First-principles data

compound	symmetry	case	theory	remark	result
Cl-substituted hydroxylated MgO(111) (13.1 bridging OH/nm² before substitution, 3.3 OH/nm² replaced)	-	periodic surface cell, 0.92 nm² in area	HSE06//r2SCAN+rVV10	-	ΔE_vac vs. the unmodified surface (referenced to the potential deep in the slab) 2.33 eV
monoclinic HfO2	P21/c	Mg on Hf's site next to N on O's site, charge +2, at a 3-fold site of O, C1 symmetry, atom: the defect's N, with 2 O, 1 Mg and 1 Hf as neighbours	DFT-r2SCAN	-	on-site force constant along the stiffest axis (all other atoms fixed) 42.7 eV/Å²; intermediate principal value of the onsite force-constant tensor Φ_ii (all other atoms clamped) 25.1 eV/Å²; minimum principal value of the onsite force-constant tensor Φ_ii (all other atoms clamped) 6.91 eV/Å²
isolated Pd⁰–Pt⁰ atom pair	-	lowest-lying state found, unrestricted orbitals	scalar-relativistic r2SCAN	-	S² expectation value at an internuclear distance of 0.4 Å 6.01; S² expectation value at an internuclear distance of 0.45 Å 1.91; S² expectation value at an internuclear distance of 0.5 Å 0.50; S² expectation value at an internuclear distance of 0.6 Å 0.77; S² expectation value at an internuclear distance of 0.7 Å 0.31; S² expectation value at an internuclear distance of 0.8 Å 2.01
titanium disilicide	Cmcm	off-center N on Si's site, 4c silicon site, first neighbor another silicon atom 2.51 Å away	DFT-r2SCAN	not checked against measurements	formation energy relative to the most stable N site in the extreme Ti-rich limit, where a native defect has zero formation energy 0.94 eV; formation energy relative to the most stable N site in the extreme Si-rich limit, where a native defect has zero formation energy 2.47 eV; relative formation energy of N (most stable site = 0) at chemical potentials midway between the two limits 0.94 eV
amorphous multicomponent oxide with In, Ga and Zn cations in a mole ratio of 1:3:2	-	O atom (bonded to 1 In and 3 Zn; 3.33 Å from the defect) at an O vacancy (charge +2; the missing O was bonded to 2 In, 1 Ga and 1 Zn; nearest metals Ga at 2.1 Å, In at 2.3 Å, Zn at 2.5 Å, In at 2.7 Å and Ga at 3.6 Å)	DFT-r2SCAN	not checked against measurements; a learned potential made the glass; includes a lasting rearrangement of the glass; without the cell's charged background, about 0.2 eV higher per unit of positive charge; with the core hole its sign may differ	O 1s binding energy shift in the initial-state approximation, relative to the O mean in the pristine film 0.10 eV; O 1s binding energy shift in the initial-state approximation, relative to the same atom without the defect 0.59 eV
hydrogenated amorphous silicon nitride (SiN:H) with 20% H (modelled as Si44N62H26)	-	one HF molecule, at one cell's lowest site, centred 2.1 Å from the nearest atom of the undisturbed glass, closest contact H to N 1.70 Å, at rest	r2SCAN+rVV10	the glass is a bond-switching model; for the intact gas, which may also react with the glass	highest harmonic vibrational wavenumber of the guest in the rigid glass 3020 cm-1; rigid-host harmonic frequency ω of guest mode 2 (in descending order of frequency) 890 cm-1; 3rd largest harmonic wavenumber of the guest species with the host immobilized 830 cm-1; 4th highest harmonic frequency of the guest (host atoms fixed) 210 cm-1; 5th highest harmonic frequency of the guest (host atoms fixed) 120 cm-1; 6th highest harmonic frequency of the guest (host atoms fixed) 80 cm-1
thermal ALD of Mo on Mo(110) from Mo((CH3)3CN)2Cl2, then N2H4	-	doses: 10 Pa for 2 s then 100 Pa for 10 s, with 5 s purges	a mean-field microkinetic model on optB88-vdW//rev-vdW-DF2 (worse than guessing on published processes)	this model missed its lab check; the model has no sink for the precursor's carbon, so any that stays limits growth; no growth of Mo, with solid C favoured; that may be false, as this functional puts deposition too far uphill	net Mo gain per ALD cycle at a substrate temperature of 100 °C 0.00 atoms/nm²; net Mo gain per ALD cycle at a substrate temperature of 200 °C 0.00 atoms/nm²; net Mo gain per ALD cycle at a substrate temperature of 300 °C 0.00 atoms/nm²
CsCl-type NiAl(110) under a thin melt-quenched Al2O3 layer	-	layer of 48 atoms per nm², mean of 2 samples, 93 Å² surface cell	PBEsol + Boltzmann transport	the same calculation in r2SCAN missed its lab check on pure metals; a learned potential made the layer	degree of diffuse electron scattering, 1 - p (0 when purely specular) 0.630; dρ/d(1/t) per surface in the thick-film limit, averaged over transport directions 8.67 μΩ cm nm; (ρ − ρ_bulk)·d per surface of a thick film, current parallel to [001] 5.69 μΩ cm nm; (ρ − ρ_bulk)·d per surface of a thick film, current parallel to [1-10] 11.67 μΩ cm nm
α-cristobalite SiO2(101) with 4.9 F per nm²	-	ligand transfer F* + Zn(CH3)2 → CH3* + ZnF(CH3), which hands CH3 to a top Si atom (originally bonded to 3 O and 1 F), 1.63 nm² cell	RPBE//r2SCAN+rVV10	r2SCAN+rVV10 missed its lab check on barriers	E_a from the adsorbed state 1.49 eV; transition-state energy relative to the separated reactants 1.77 eV; E_TS − E_products(ads) 1.43 eV; overall activation energy with desorption included, taken as the largest climb from any state to a later one 1.77 eV
gaseous InMe(NH2)2⁺	-	doublet, cation of: diamido(methyl)indium	ωB97X-D3(BJ)	a structure keeps a stray imaginary mode	indium–carbon distance 2.085 Å; smallest indium–nitrogen internuclear separation (central atom to ligand) 1.949 Å; largest In–N separation between centre and ligand 2.334 Å; min ∠C-In-N 106 deg; maximum C-In-N angle 159 deg; angle N-In-N 95 deg
gaseous carbon monoxide (CO)	-	C atom (bonded to O), isolated molecule	HSE06 ΔSCF on r2SCAN+rVV10 geometries	-	vacuum-referenced C 1s core-level binding energy calibrated against one experimental peak 296.51 eV; C 1s CLS relative to C coordinated to 4 H in an isolated CH4 molecule 5.67 eV
the reaction Mo(N(CH3)2)4(NH3)* → Mo(HN(CH3)2)(N(CH3)2)3(NH2)* on Mo/N-terminated β-Mo2N(001)	-	-	rev-vdW-DF2	this method puts whole depositions too far uphill	surface reaction energy ΔE, each adsorbate in its own cell -1.16 eV